First-principles data

According to isotropic Eliashberg theory in r²SCAN, Rh3SmB2 (P6/mmm) has a r2SCAN superconducting transition temperature from isotropic Eliashberg theory of 4.0 K.

At the isotropic Eliashberg theory in r²SCAN level, Y2SiS (I41/amd) shows a r2SCAN superconducting transition temperature from isotropic Eliashberg theory of 0.0 K.

According to isotropic Eliashberg theory in r²SCAN, Re2NaO6 (Fm-3m) has a r2SCAN superconducting transition temperature from isotropic Eliashberg theory of 0.0 K.

Measurements on RhAs (Pnma) find a superconducting temperature of 0.58 K (B31). According to isotropic Eliashberg theory in r²SCAN, rhodium monoarsenide (RhAs) (Pnma) has a r2SCAN superconducting transition temperature from isotropic Eliashberg theory of 0.6 K.

According to isotropic Eliashberg theory in r²SCAN, LiY2MgRh8 (P-4m2) has a r2SCAN superconducting transition temperature from isotropic Eliashberg theory of 7.9 K.

At the isotropic Eliashberg theory in r²SCAN level, CdLi4B4 (P-3m1) shows a r2SCAN superconducting transition temperature from isotropic Eliashberg theory of 2.5 K.

According to isotropic Eliashberg theory in r²SCAN, Al2Cu3La (Cmmm) has a r2SCAN superconducting transition temperature from isotropic Eliashberg theory of 0.0 K.

At the isotropic Eliashberg theory in r²SCAN level, Pb3Li (Pm-3m) shows a r2SCAN superconducting transition temperature from isotropic Eliashberg theory of 6.5 K.